Calculated properties

Mn<sub>6</sub>N [P-31m], -1.6% biaxial strain in the (0001) plane by WC → density of states within about 0.2 eV of the Fermi level 1.063 states/eV per atom
MnFe<sub>2</sub> [Cmcm], -1.2% biaxial strain in the (100) plane by r²SCAN → density of states within about 0.2 eV of the Fermi level 1.082 states/eV per atom, energy relative to the unstrained cell 5.495 meV/atom, mean in-plane stress, positive in tension -7.828 GPa